- non-defect O atom near the interface of a-InGa3Zn2O8 with an a-Al2O3 overlayer, 5.2 Å into the amorphous Al2O3 from interface 1, total charge +1, reaction: O-H → H on another O, sought towards the channel's middle: HSE06 + transition-state theory with a kT/h prefactor (remark: one path at one site in one model; not checked against measurements) zero-point-corrected log10 of the reverse reaction rate in s⁻¹ at 125 °C 1.0, zero-point-corrected log10 of the reverse reaction rate in s⁻¹ at 400 °C 6.1
- Pca2₁ ZrO2 with Gd on 3.12% and Nb on 3.12% of the cation sites, no applied stress, random alloy modelled by one Zr30GdNbO64 SQS, single-domain, axis convention: 1 the longest axis, 3 parallel to P on the fluorite-referenced branch: DFT-PBEsol (remark: not checked against measurements) C11 353 GPa, C22 369 GPa, C33 355 GPa, C23 124 GPa, C13 109 GPa, C12 141 GPa
- gas-phase reaction Si2Cl6 + NH3 → Si(SiCl3)Cl2(NH2) + HCl: transition-state theory on ωB97M(2)//PBE0-D3(BJ) (remark: not checked against measurements; the barrier from the reactants' complex may be much higher) log10 of the reaction frequency per molecule (s⁻¹) in 100 Pa of co-reactant at 200 °C -2.6, log10 of the reaction frequency per molecule (s⁻¹) in 100 Pa of co-reactant at 300 °C -1.7, log10 of the reaction frequency per molecule (s⁻¹) in 100 Pa of co-reactant at 400 °C -1.0
- SiH3 adsorbed on the mixed nickel/silicon-terminated (111) face of NiSi already covered with 5.2 CH3 species per square nanometer, 1.16 nm² surface supercell: optB88-vdW//rev-vdW-DF2 (remark: the same calculation in rev-vdW-DF2 missed its lab check on clean surfaces) formation energy ΔEf with respect to gaseous SiH4 and H2 -0.30 eV, weakening of adsorption relative to the clean surface (positive if weaker) 0.59 eV
- dissociation of adsorbed CH3CHCH2 into adsorbed CH2CHCH2 and H on Mo(110): harmonic transition-state theory on RPBE//rev-vdW-DF2 log10 of the forward rate constant in s⁻¹ at 200 °C 9.3, log10 of the forward rate constant in s⁻¹ at 300 °C 10.0, log10 of the forward rate constant in s⁻¹ at 400 °C 10.4, base-10 logarithm of the per-site reverse rate constant in s⁻¹ at 300 °C and unit coverages 5.3, log10 of the reaction probability per gas-surface collision at 300 °C -1.4
- isolated system of one neutral nickel atom and one neutral rhenium atom, spin treatment: unrestricted, state: lowest found: scalar-relativistic r2SCAN ⟨S²⟩ at 0.8 Å 3.80, ⟨S²⟩ at 0.9 Å 3.83, ⟨S²⟩ at 1 Å 3.88, ⟨S²⟩ at 1.1 Å 3.90, ⟨S²⟩ at 1.2 Å 3.88, ⟨S²⟩ at 1.3 Å 3.84
- Co(CH2CHCH2)(CO)2 + SiH2Cl2 → Co(CH2CHCH2)(SiH2Cl)Cl(CO)2 (gas phase, oxidative addition): ωB97M-V//ωB97X-D3(BJ) Eckart tunneling correction factor for the highest transition state at 100 °C 1, Eckart tunneling correction factor for the highest transition state at 200 °C 1, Eckart tunneling correction factor for the highest transition state at 300 °C 1, Eckart tunneling correction factor for the highest transition state at 400 °C 1
- hydroxyl-terminated α-Al2O3(0001), 15.3 bridging OH per nm², reaction O-H* + Si2Cl6 → O-Si(SiCl3)Cl2* + HCl (first ligand exchange; SiCl3 = trichlorosilyl), surface cell area 1.37 nm²: transition-state theory on RPBE//r2SCAN+rVV10 (remark: r2SCAN+rVV10 missed its lab check on barriers) log10(rate/s⁻¹) per free site from the gas at 1 Torr, 100 °C -18.6, log10(rate/s⁻¹) per free site from the gas at 1 Torr, 200 °C -14.7, log10(rate/s⁻¹) per free site from the gas at 1 Torr, 300 °C -12.1, log10(rate/s⁻¹) per free site from the gas at 1 Torr, 400 °C -10.3